Computed values

crystal, symmetry, case, functional, result
CdSO₃-II, #14, -, DFT (r2SCAN), energy above the convex hull 112 meV/atom; atomization energy per atom 3.86 eV per atom; crystal density 4.29 g/cc
Hg2CdF6, P42/mnm, -, DFT (r2SCAN), average QTAIM charge of Hg 1.36 e; average QTAIM charge of Cd 1.53 e; average QTAIM charge of F -0.71 e
Ba3Am2O7, I4/mmm, -, hybrid DFT (HSE06), theoretical band gap 0.67 eV
BeTlCsF₄, #11, -, DFT (r2SCAN), EFG tensor eigenvalue Vzz for Cs 4.22 ×10²¹ V/m²; asymmetry parameter of the electric field gradient at Cs 0.33; magnitude of e²qQ/h at the Cs site 0.350 MHz; highest zero-field quadrupole resonance frequency of the Cs nuclei 0.074 MHz; EFG tensor eigenvalue Vzz for Tl -6.18 ×10²¹ V/m²; asymmetry parameter of the electric field gradient at Tl 0.92
Y3Ag2In3, P-62m, -, DFT (r2SCAN), ⟨V_Bader⟩(Y) 17.0 Å^3; ⟨V_Bader⟩(Ag) 26.9 Å^3; ⟨V_Bader⟩(In) 30.6 Å^3
GaTi₄AsN₂, #187, -, DFT (r2SCAN), magnitude of e²qQ/h at the As site 61.9 MHz; highest zero-field quadrupole resonance frequency of the As nuclei 30.9 MHz; EFG tensor eigenvalue Vzz for N -0.12 ×10²¹ V/m²; asymmetry parameter of the electric field gradient at N 0.00; magnitude of e²qQ/h at the N site 0.060 MHz; highest zero-field quadrupole resonance frequency of the N nuclei 0.045 MHz
PuCsF₅, #15, -, r2SCAN+U, ⟨V_Bader⟩(Cs) 37.1 Å^3; ⟨V_Bader⟩(Pu) 16.8 Å^3; ⟨V_Bader⟩(F) 18.4 Å^3
Bi3InSn2Se8, C2/m, -, r2SCAN+rVV10, slope of Eg versus pressure -60.9 meV/GPa; theoretical bandgap volume deformation potential αV 2.08 eV; theoretical direct-gap volume deformation potential aV 2.30 eV; bulk modulus 34.1 GPa
AlIrNiSc, #216, -, DFT (r2SCAN), Ni local moment 0.22 μ_B; Ir local moment 0.06 μ_B
NbTi₃B₄, #38, -, DFT (r2SCAN), Ti 3d orbital occupancy per atom 2.8; band center ε_3d − EF of occupied Ti states -1.84 eV; Nb 4d orbital occupancy per atom 4.1; band center ε_4d − EF of occupied Nb states -2.57 eV; B 2p orbital occupancy per atom 2.6; band center ε_2p − EF of occupied B states -3.55 eV
MoMnF₆, #2, -, r2SCAN+U, atomic volume 14.2 Å^3/atom
CuIrLa₂, #11, Mössbauer signal from 193Ir nuclei, DFT (r2SCAN), isomeric shift of iridium referred to Ir metal 2.43 mm/s
Cu₂La₃Ca, #26, -, DFT (r2SCAN), position of the reflectivity dip 410 nm; reflectance at the dip minimum 41 %
Ca₅Sb₄, #64, -, r2SCAN+rVV10, Pugh ratio (K/G) 2.00; longitudinal speed of sound 4.11 km s⁻¹; transverse elastic wave velocity vt 2.25 km s⁻¹; vm 2.51 km s⁻¹; θD 240 K; minimum lattice thermal conductivity 0.49 W m-1 K-1
MgCaSr₄, #15, -, DFT (r2SCAN), shortest Mg–Mg bond length 3.54 Å; dNN(Sr–Mg) 3.60 Å; dNN(Sr–Ca) 3.95 Å
ZnIrFe₂, #123, -, DFT (r2SCAN), Fe local moment 3.05 μ_B; Ir local moment 0.56 μ_B; Zn local moment -0.05 μ_B